Calculated properties

1. WRu3In2 (Cmmm): r²SCAN modulus of rigidity 94 GPa, E 246 GPa
2. Cu2AlBSe4 (I-4): r²SCAN modulus of rigidity 40 GPa, E 104 GPa
3. 6H-BaTcO3 (P63/mmc): r2SCAN+rVV10 modulus of rigidity 78 GPa, E 199 GPa
4. NiSnSe (P213): r²SCAN modulus of rigidity 55 GPa, E 138 GPa
5. Al3Pd4Mn (R-3m): r²SCAN modulus of rigidity 54 GPa, E 145 GPa
6. Zr4CuAl (I422): r²SCAN modulus of rigidity 31 GPa, E 84 GPa
7. TiV2O4 (C2/m): r2SCAN+U modulus of rigidity 86 GPa, E 219 GPa
8. Rh2CrSn (I4/mmm): r²SCAN modulus of rigidity 93 GPa, E 240 GPa
9. AlSe (aluminium monoselenide) (R3m): r²SCAN modulus of rigidity 14 GPa, E 35 GPa
10. Ag5Pd4 (I4/mmm): r²SCAN modulus of rigidity 44 GPa, E 118 GPa
11. CdSnSb2 (I-42d): r2SCAN+rVV10 modulus of rigidity 20 GPa, E 52 GPa
12. Rh2LiSi2 (P4/mbm): PBEsol modulus of rigidity 77 GPa, E 202 GPa
13. KAlF4 (potassium aluminum tetrafluoride) (P21/m): r2SCAN+rVV10 modulus of rigidity 24 GPa, E 62 GPa
14. BaY2O4 (Pnma): r2SCAN+rVV10 modulus of rigidity 65 GPa, E 166 GPa; vs measured: Young's modulus = 108 GPa (orthorhombic)
15. Mn3Co4Ge (P4/mmm): r²SCAN modulus of rigidity 119 GPa, E 299 GPa
16. Heusler Ni2LiGe (Fm-3m): r²SCAN modulus of rigidity 46 GPa, E 124 GPa